Simulation summary

Compound; Space group; System; Functional; Density of states within about 0.4 eV of the Fermi level [states/eV per atom]
hexagonal Ni6TaHf; #187; -; HSE06 hybrid DFT; 0.281
L12 TiAl3; Pm-3m; Ag substituting for Ti, 1 in 8; r2SCAN meta-GGA; 0.461
Mg2Si; Pnma; Ba substituting for Mg (12-fold site), 1 in 16; optB86b-vdW; 0.270
monoclinic Ni8Y3Ca; #8; Zn replacing Ni (site 3 of 4), 1 in 24; r2SCAN meta-GGA; 0.693
ZrCo3Si2; P6/mmm; neutral C interstitial, 36-atom cell; r2SCAN meta-GGA; 0.513
tetragonal Ni5V4; #139; Cu replacing Ni (next to 8 Ni and 4 V), 1 in 15; BEEF-vdW; 1.163
rhombohedral Al2Mo3Ti3; #155; Pb replacing Mo, 1 in 12; DFT (PBEsol); 0.985
monoclinic WTa2; #12; -; r²SCAN+D3(BJ)-ATM+SOC; 0.944
trigonal Si11C; #156; B replacing C, 1 in 4; r²SCAN+SOC; 0.077
trigonal Y3Sb2S; #164; Pb replacing Sb, 1 in 8; N12; 0.342
triclinic Al8Rh2Ir; #1; neutral Al vacancy (site 4 of 8), 33-atom cell; AM05; 0.350
monoclinic AuPdCa; #12; neutral antisite Au on the Ca sublattice, 36-atom cell; r2SCAN meta-GGA; 0.330